Computed values

With PBEsol ΔSCF on r2SCAN geometries, we obtain for interstitial H in BN in F-43m (charge -1, atom: B with 1 H at 1.18 Å and 4 N at 1.57 to 1.98 Å, 1.2 Å from the defect) (remark: such values missed their lab check, which had only other elements) a ΔBE(B 1s) vs. defect-free bulk of -1.75 eV.